DFT results

At the DFT (r2SCAN) level, CrIrO₄ (I4₁md) shows a density of 8.41 g/cm^3, an energy above the convex hull of competing phases of 5 meV/atom, a cohesion energy of 5.24 eV atom⁻¹ and a density of states at the Fermi level of 0.32 per eV per atom.

At the r²SCAN+rVV10 with HSE06 band edges level, the MgAg(100) (Pm3̄m)/Bi₂TeO₆(010) (Cmce) contact (remark: this method failed a lab check: a barrier's change between two metals on one substrate) shows an n-type Schottky barrier height of 0.303 eV and a p-type Schottky barrier height of 2.66 eV.